First-principles data

Task: estimate the PET-OMat-S (machine-learned potential) result for a neutral H interstitial defect (Hᵢ) in ordered AlP₀.₇₅As₀.₁₂₅Sb₀.₁₂₅ (No. 38) (supercell size: 32 atoms, reference: pure elements).
Answer: defect formation enthalpy ΔHf 1.27 eV

Q: What does DFT (PBEsol) give for ordered MgGe₀.₅Sn₀.₂₅Si₀.₂₅N₂ (No. 5) (remark: doubtful: it relaxed to a cell whose proportions differ from the given one's by over 8%)?
A: The directionally averaged hole effective mass (harmonic mean) is 0.643 m_0 and the Mg₂GeSiN₄–Mg₂GeSnN₄ mixing energy (I4̄ endmembers as reference) is 23.30 meV/atom.

Task: estimate the SCAN+rVV10 result for Te substituting for Ge (TeGe) in alpha-germanium(II) selenide (No. 62) (1 in every 16 substituted) (remark: doubtful: it includes the strain energy of another functional's geometry).
Answer: substitution energy E_sub 1.36 eV

Task: estimate the r2SCAN+D3(BJ)-ATM result for a neutral Zn-on-Rh antisite (ZnRh) in CuGa₂Rh₄Zn (No. 123) (32-atom host supercell).
Answer: mean density of states in a window of roughly ±0.4 eV centred on EF 0.462 states/eV per atom

Task: estimate the DFT-LDA result for Cd substituting for Al (CdAl) (4-fold site) in theta-aluminum(III) oxide (1 in every 16 substituted).
Answer: computed max. energy gap near EF 4.123 eV and computed gap between the highest occupied and lowest unoccupied levels 0.000 eV
When undoped Al2O3 (θ, C2/m) is measured, the band gap is 7.4 eV.

Q: What does r2SCAN meta-GGA give for a (110) film of Fe4IrAl5 (about 8 Å thick)?
A: The mean density of states in a window of roughly ±0.2 eV centred on EF is 0.480 states/eV per atom, the DOS spin polarization near EF is -31.08 % and the maximum spin magnetic moment on a single atom is 2.748 μB.

Task: estimate the SOGGA result for a neutral vacant Sb site (VSb) in AuSbSe₃Sr (No. 11) (supercell size: 24 atoms, reference: pure elements).
Answer: defect formation enthalpy ΔHf 2.49 eV

Q: What does r2SCAN meta-GGA give for a (100) slab of Ni₂Si₂Zr (No. 139) (7.5-Å-thick slab)?
A: The computed bandgap energy is 0.00 eV.